tetragonal ordered Hf0.5Zr1.5Zn (P4mm), on the lattice of HfZr3Cu2 by mBEEF -> mean density of states in a window of roughly ±0.2 eV centred on E_F 0.943 states/eV per atom
tetragonal ZnCu4S4Te (I-4) by rSCAN -> mean density of states in a window of roughly ±0.2 eV centred on E_F 0.663 states/eV per atom
Zr2N (P42/mnm) by SCAN -> mean density of states in a window of roughly ±0.2 eV centred on E_F 0.443 states/eV per atom
cubic AuCu (Pm-3m) by optB88-vdW -> mean density of states in a window of roughly ±0.2 eV centred on E_F 0.287 states/eV per atom, ⟨v_F⟩ 12.55 10⁵ m/s
tetragonal Cu2SnSiP4 (I-4) by WC -> mean density of states in a window of roughly ±0.2 eV centred on E_F 0.490 states/eV per atom
MoP2 (Cmc21), +4.5% shear strain between [001] and [010] by LDA -> mean density of states in a window of roughly ±0.2 eV centred on E_F 0.179 states/eV per atom, total energy per atom referenced to zero strain 14.67 meV per atom, shear stress τ 7.282 GPa
tetragonal TiIr by HSE06 -> mean density of states in a window of roughly ±0.2 eV centred on E_F 0.553 states/eV per atom, ⟨v_F⟩ 6.286 10⁵ m/s
orthorhombic Y2InSi (Amm2) by PBEsol -> mean density of states in a window of roughly ±0.2 eV centred on E_F 0.690 states/eV per atom, Voigt–Reuss–Hill shear modulus 48.92 GPa, Young's modulus E in the Hill approximation 121.3 GPa, polarization-averaged intraband plasma energy 3.229 eV, direction-averaged resistivity scaling figure of merit (ρ_0λ) 18.23 10⁻¹⁶ Ω m², isotropic Poisson ratio (VRH) 0.239
MgCdInBi (Pmmm), -2.4% uniaxial strain along [001] by HSE06 -> mean density of states in a window of roughly ±0.2 eV centred on E_F 0.351 states/eV per atom, ⟨v_F⟩ 9.866 10⁵ m/s
cubic Sc3GeO (Pm-3m), on the lattice of Sc3SnO by HSE06 -> mean density of states in a window of roughly ±0.2 eV centred on E_F 0.881 states/eV per atom
trigonal WNb2S2Se4 (P3m1) by r²SCAN+rVV10 -> mean density of states in a window of roughly ±0.2 eV centred on E_F 0.518 states/eV per atom
cubic NiAg3 (Pm-3m) by HSE06 (remark: doubtful) -> mean density of states in a window of roughly ±0.2 eV centred on E_F 0.289 states/eV per atom, ⟨v_F⟩ 8.296 10⁵ m/s
cubic In3BN4 (P-43m) by LDA -> mean density of states in a window of roughly ±0.2 eV centred on E_F 0.044 states/eV per atom, Voigt–Reuss–Hill shear modulus 83.67 GPa, Young's modulus E in the Hill approximation 217.7 GPa, elastic constant C11 258.9 GPa, elastic constant C12 144.1 GPa, elastic constant C44 107.7 GPa
tetragonal BaPtCuGe2 (I-4m2) by r²SCAN+SOC -> mean density of states in a window of roughly ±0.2 eV centred on E_F 0.506 states/eV per atom
rhombohedral Ca2Pd3Sn2 (R3m) by r²SCAN+D3(BJ) -> mean density of states in a window of roughly ±0.2 eV centred on E_F 0.536 states/eV per atom
FeB2 (P6/mmm) by rev-vdW-DF2+SOC -> mean density of states in a window of roughly ±0.2 eV centred on E_F 0.663 states/eV per atom, maximum local spin moment 0.579 Bohr magnetons, maximum absolute m_orb over all atomic sites 0.016 Bohr magnetons
Mg5Ga (R32) by PBEsol -> mean density of states in a window of roughly ±0.2 eV centred on E_F 0.413 states/eV per atom, polarization-averaged intraband plasma energy 6.407 eV, unscreened plasma energy in the basal plane 6.148 eV, Drude ħω_p (c-axis component) 6.897 eV, direction-averaged resistivity scaling figure of merit (ρ_0λ) 11.67 10⁻¹⁶ Ω m², resistivity–mean free path product in the basal plane 12.48 10⁻¹⁶ Ω m²
orthorhombic NbTiMo2 (Imm2), on the lattice of NbWMo2 by LDA -> mean density of states in a window of roughly ±0.2 eV centred on E_F 0.922 states/eV per atom, ⟨v_F⟩ 4.085 10⁵ m/s
tetragonal CuAu2In (P4/mmm), on the lattice of PdAu2In by PBEsol -> mean density of states in a window of roughly ±0.2 eV centred on E_F 0.308 states/eV per atom, ⟨v_F⟩ 11.39 10⁵ m/s
orthorhombic Zr2AuAg (Pmm2) by vdW-DF-cx -> mean density of states in a window of roughly ±0.2 eV centred on E_F 1.032 states/eV per atom, ⟨v_F⟩ 3.385 10⁵ m/s
hexagonal VSe (P6_3/mmc), -1% uniaxial strain along [0001] by r²SCAN-L (remark: not the ground state) -> mean density of states in a window of roughly ±0.2 eV centred on E_F 0.351 states/eV per atom, ⟨v_F⟩ 3.338 10⁵ m/s, spin polarization P close to the Fermi level -1.61 %, maximum local spin moment 2.482 Bohr magnetons
cubic RuCuP (F-43m) by LDA -> mean density of states in a window of roughly ±0.2 eV centred on E_F 0.475 states/eV per atom, ⟨v_F⟩ 6.290 10⁵ m/s
TiAu5 (Cmmm), at 20 GPa by BLYP -> mean density of states in a window of roughly ±0.2 eV centred on E_F 0.695 states/eV per atom, spin polarization P close to the Fermi level 24.80 %, maximum local spin moment 0.507 Bohr magnetons
rhombohedral InB4P5 (R3m) by rev-vdW-DF2 -> mean density of states in a window of roughly ±0.2 eV centred on E_F 0.196 states/eV per atom
cubic OsPdP (F-43m), on the lattice of OsPdAs by HSE06 -> mean density of states in a window of roughly ±0.2 eV centred on E_F 0.339 states/eV per atom, ⟨v_F⟩ 9.048 10⁵ m/s
orthorhombic ordered Ti0.75Zr0.25 (Pmm2) by HSE06 -> mean density of states in a window of roughly ±0.2 eV centred on E_F 0.607 states/eV per atom, ⟨v_F⟩ 4.111 10⁵ m/s
SnBi3 (R-3m) by r²SCAN+rVV10 -> mean density of states in a window of roughly ±0.2 eV centred on E_F 0.485 states/eV per atom
Sc2MnAuC (P4/mmm), at 4 GPa by r²SCAN (remark: not the ground state) -> mean density of states in a window of roughly ±0.2 eV centred on E_F 0.419 states/eV per atom, spin polarization P close to the Fermi level 14.66 %, maximum local spin moment 3.181 Bohr magnetons
tetragonal CdSc2ZrO (P4/mmm) by HSE06 -> mean density of states in a window of roughly ±0.2 eV centred on E_F 0.429 states/eV per atom, Voigt–Reuss–Hill shear modulus 72.99 GPa, Young's modulus E in the Hill approximation 181.1 GPa, elastic constant C11 197.5 GPa, elastic constant C12 73.58 GPa, elastic constant C13 68.92 GPa
trigonal Fe2Si (P-3m1), +0.5% biaxial strain in the (0001) plane by WC -> mean density of states in a window of roughly ±0.2 eV centred on E_F 0.561 states/eV per atom, spin polarization P close to the Fermi level 57.38 %, maximum local spin moment 2.519 Bohr magnetons
Rh2IrSb (I4/mmm) by r²SCAN -> mean density of states in a window of roughly ±0.2 eV centred on E_F 1.326 states/eV per atom, ⟨v_F⟩ 2.505 10⁵ m/s
orthorhombic PtGaAl2 (Cmcm) by r²SCAN+rVV10 -> mean density of states in a window of roughly ±0.2 eV centred on E_F 0.230 states/eV per atom